{"compound": "Sr2InTaO6", "space_group": "C2/m", "method": "r2SCAN", "mean Bader charge (Sr) [e]": 1.63, "mean Bader charge (In) [e]": 1.99, "mean Bader charge (Ta) [e]": 3.00, "mean Bader charge (O) [e]": -1.38}
{"compound": "K2La6OsI12", "space_group": "P21/c", "method": "r²SCAN+rVV10", "mean Bader charge (K) [e]": 0.87, "mean Bader charge (La) [e]": 1.58, "mean Bader charge (Os) [e]": -2.57, "mean Bader charge (I) [e]": -0.72}
{"compound": "Ta2FeB2", "space_group": "Cmmm", "method": "r2SCAN", "mean Bader charge (Ta) [e]": 1.26, "mean Bader charge (Fe) [e]": -0.39, "mean Bader charge (B) [e]": -1.07}
{"compound": "KBaHg4", "space_group": "Imm2", "method": "r2SCAN", "mean Bader charge (K) [e]": 0.74, "mean Bader charge (Ba) [e]": 1.29, "mean Bader charge (Hg) [e]": -0.51}